| crystal | symmetry | theory | permittivity at 633 nm (ε1) | permittivity at 633 nm (ε2) |
|---|---|---|---|---|
| TiWCrMn | F-43m | DFT (r2SCAN) | 15 | 33 |